First-principles data

r2SCAN+rVV10 run on Bi3SbTe6 in R-3m finished: magnetization M = 0.00 μB/atom
G0W0's levels and their symmetry (from r2SCAN, with HSE06's spin-orbit coupling) run on Ru2HfGe in Fm-3m, start: r²SCAN finished: energy margin of the class assignment at the G0W0 level = 0.28 eV, signed inversion gap at the G0W0 level (negative when bands are inverted) = 0.28 eV
r2SCAN run on Lu2MoFe3 in P63/mmc finished: magnetization M = 0.00 μB/atom
r2SCAN run on CdCr3S4 in Pmn21 finished: largest atom-resolved magnetic moment = 3.31 μB, volume magnetization μ0M = 0.00 T, energy gain of the FM state over the most stable alternative spin configuration = -3 meV per magnetic atom
r2SCAN run on orthorhombic RuCa₃ in Cmmm finished: atomic volume = 33.4 Å³/atom
r2SCAN run on tetragonal SiTe₃ in P4₁ finished: atomic volume = 34.8 Å³/atom
r2SCAN run on monoclinic Sc₂Mg₂O₅ in Cm finished: atomic volume = 11.3 Å³/atom
r2SCAN+DMFT at 600 K with a fixed double counting, paramagnetic run on Co3Ni4Pt in P4/mmm, double counting: fixed, bands: r2scan, kelvin: 600 finished: paramagnetic DMFT band gap = 0.0 eV, maximum persistent local moment μ_loc (one Cartesian component, paramagnetic DMFT) = 0.95 μB
r2SCAN run on Cr5PdGa6 in Immm, (100) surface finished: work function Φ = 4.50 eV
r2SCAN run on orthorhombic FeBiCaB₂O₇ in Cmm2 finished: atomic volume = 11.2 Å³/atom
r2SCAN+rVV10 run on orthorhombic AlHgSiSb₃ in C222₁ finished: ΔHf = 0.02 eV atom⁻¹
r2SCAN, harmonic run on hexagonal Fe₅Mn in P6₃mc finished: lowest zone-centre optical mode frequency calculated with r2SCAN (negative if imaginary) = 106 cm-1, r2SCAN frequency of the highest-lying Γ phonon before the LO-TO correction = 422 cm-1, lowest cell-doubling phonon frequency (r2SCAN, negative if imaginary) = 55 cm-1, r2SCAN most negative phonon frequency (0 if no imaginary modes) = 0 cm-1, highest r2SCAN phonon frequency = 422 cm-1, mean vibrational frequency from the r²SCAN functional = 207 cm-1